Calculated properties

We ran r²SCAN+rVV10 on Cs3Ba2PaS6 (C2/m) and found that its mean energy of the filled protactinium 5f states measured from the valence band edge is -0.62 eV, its electron occupation of the 3p subshell per sulfur atom is 5.0 and its mean energy of the filled sulfur 3p states measured from the valence band edge is -0.98 eV. We ran DFT (r2SCAN) on rubidium neptunium tantalum oxide (Rb2NpTa3O12) (R-3m, #166) and found that its EFG V_zz (Rb) is 0.96 ×10²¹ V/m², its EFG asymmetry parameter η at the Rb site is 0.00, its Rb quadrupolar coupling magnitude is 3.08 MHz, its highest pure quadrupole resonance frequency of rubidium is 1.54 MHz, its EFG V_zz (Np) is 4.28 ×10²¹ V/m² and its EFG asymmetry parameter η at the Np site is 0.00. We ran DFT (r2SCAN) on sodium lithium cadmium chloride (Na3Li3CdCl8) (R-3m, #166) and found that its electron effective mass is 0.53 m0. When strontium uranium oxide (Sr2UO4) (Pbam, #55) is calculated with r²SCAN+U shifted to the HSE06 gap, the computed absorption edge offset above E_g is 0.16 eV, the lowest photon energy with direct absorption coefficient α_dir ≥ 10 μm⁻¹ is 3.18 eV, the α at 589 nm (direct transitions only) is 0.00 per μm and the ideal solar conversion efficiency of a 0.5 micron thick PV cell without phonon-assisted absorption is 13.5 %. We ran DFT (r2SCAN) on ordered TiFeIrGa0.5Al0.5 (P-4m2, #115) and found that its minimum Ir–Al interatomic distance is 2.57 Å, its minimum Ti–Fe interatomic distance is 2.57 Å, its minimum Ti–Ir interatomic distance is 2.57 Å and its minimum Fe–Ga interatomic distance is 2.58 Å. When C17H20AlNS (P-1) is calculated with r²SCAN + spin-orbit coupling, the VB spin splitting is 0.00 meV, the spin-splitting parameter α of the valence band is 0.00 eV Å, the spin splitting Δ_CB is 0.00 meV and the spin-splitting strength α in the conduction band is 0.00 eV Å. When intermetallic Y2AlSn (Amm2, #38) is calculated with DFT (r2SCAN), the resistivity–mean free path product along the worst axis is 65.5 ×10⁻¹⁶ Ω m². When C4H4O2N2 (P21/c) is calculated with r²SCAN+rVV10, the effective electron mass at 11° to the ab-plane normal is 1.1 m0, the electron m* at 11° relative to the a axis is 3.4 m0 and the electron effective mass along the b axis is 31 m0. We ran r²SCAN+rVV10 on strontium gallium selenide (SrGa4Se7) (Pmn21, #31) and found that its electron effective mass is 0.43 m0. We ran DFT (r2SCAN) on holmium nickel boride (HoNiB4) (I4/mmm, #139) and found that its unscreened intraband plasma energy is 2.82 eV, its lowest volume plasmon energy E_p is 19.86 eV, its solar energy absorption of an opaque layer is 49 %, its VLT (10 nm film) is 30 %, its hyperbolic window width is 0.00 eV and its interband ε_2 averaged over 800–2500 nm is 29. When cesium nickel iridium bromide (CsNiIrBr6) (P312, #149) is calculated with r²SCAN+U+rVV10, the volume is 33.2 Å³/atom. When ordered MgTe0.2Se0.8 (I-4m2, #119) is calculated with r²SCAN+rVV10, the elastic stiffness constant C11 is 75.5 GPa, the elastic stiffness constant C12 is 27.5 GPa, the elastic stiffness constant C13 is 42.0 GPa, the elastic stiffness constant C33 is 57.9 GPa, the elastic stiffness constant C44 is 23.3 GPa and the elastic stiffness constant C66 is 9.9 GPa.